Computed values

Calculations on MoReS4 in P21/m with DFT (LDA) yield a theoretical E_g of 0.00 eV. Calculations on ordered Ti₀.₇₅Hf₀.₂₅C in #65 ((001) biaxial strain, ε = -1%) with hybrid DFT (HSE06) yield a density of states N(E) averaged over approximately E_F ± 0.2 eV of 0.095 states/eV per atom. Calculations on the Co-Ni compound Co₃Ni in #187 (at a pressure of 4 GPa) with DFT-PBEsol yield a unit-cell parameter a of 2.439 Å, a c-axis lattice parameter of 7.905 Å, a density of 9.606 g/cm3, a mean nearest-neighbour (NN) spacing of 2.421 Å, a shortest Co nearest-neighbour distance of 2.416 Å and a longest Co–neighbour distance in the first coordination sphere of 2.439 Å. With DFT (r2SCAN), we obtain for the Fe-Pd-Ni compound FePd₆Ni₂ in #69 a density of states N(E) averaged over approximately E_F ± 0.2 eV of 0.655 states/eV per atom, a degree of spin polarisation around E_F of -60.02 % and a max. atomic spin moment m_s of 3.419 μB. Calculations on Bi₂GeTe₄ in #166 ((101̄0) biaxial strain, ε = +1%) with TASK yield an electron band mass of 0.29 m0. Calculations on the Ba-Zn-Al compound BaZn₂Al in #63 with DFT-PBEsol yield a V/N of 23.6 Å3/atom. Calculations on the barium lead oxide Ba₃PbO₅ in #215 with DFT-PBEsol yield an E_form of -2.12 eV atom⁻¹. With DFT (r2SCAN), we obtain for nickel selenate in #63 (remark: not the ground state) a max. atomic spin moment m_s of 1.709 μB.